First-principles data

WSSe (P-3m1), P substituting for S, 1 in 8 / MS2 (remark: doubtful: it includes the strain energy of another functional's geometry) / ΔE_sub 1.8 eV
Cd₂SSe (P4/mmm), Cl(S), substituted fraction x = 1/8 / LDA (remark: doubtful: it includes the strain energy of another functional's geometry) / ΔE_sub -0.9 eV
CoB (Pnma), Ni substituting for Co, 1 in 16 / PBEsol / ΔE_sub 0.3 eV
Ge₃C (P3̄m1), Sb(Ge) (next to 4 Ge), substituted fraction x = 1/24 / r2SCAN+D3(BJ) (remark: doubtful: it includes the strain energy of another functional's geometry) / ΔE_sub 1.6 eV